HISS predicts that an O vacancy–Y complex (2 Y in place of 2 neighbouring Hf) near the interface between monoclinic HfO2(001) and amorphous SiO2 (within monoclinic HfO2, 0.2 Å away from interface no. 1) (remark: one site in one model; a metastable level in HSE06; the defect moves or rebonds away from this site; the same calculation in HSE06 missed its lab check) has an E_t − E_V (+1/0, m-HfO2) of 0.08 eV.